formula	method	remark	result
the gas-phase reaction Ta(OMe)5 + H2O → Ta(OH)(OMe)4 + MeOH	ωB97M-V//PBE0-D3(BJ)	not checked against measurements; the saddle lies below the separated products; the reactants first form a complex; the barrier from the reactants' complex may be much higher	ΔH^‡ at 298 K for one step, referenced to isolated reactants -20.8 kJ mol⁻¹; apparent Gibbs free energy barrier of the single step at 298 K and 1 bar, relative to infinitely separated reactants 29 kJ mol⁻¹; apparent Gibbs free energy barrier of the single step at 500 K and 1 bar, relative to infinitely separated reactants 63 kJ mol⁻¹; apparent Gibbs free energy barrier of the single step at 700 K and 1 bar, relative to infinitely separated reactants 97 kJ mol⁻¹
single Cu adatom at an A-type step on Cu(111) with 50% Ru in the edge row, at every other site	transition-state theory on r²SCAN+rVV10 with PBEsol's prefactor	this method missed its lab check on barriers; the added element's arrangement is assumed; the prefactor is assumed, and may be tenfold off; only a scale, as the barrier is under 3 kT	push-out rate per path for descending the step at 25 °C 1.6e+11 s⁻¹; push-out rate per path for descending the step at 100 °C 2.7e+11 s⁻¹; push-out rate per path for descending the step at 250 °C 4.7e+11 s⁻¹; push-out rate per path for descending the step at 400 °C 6.5e+11 s⁻¹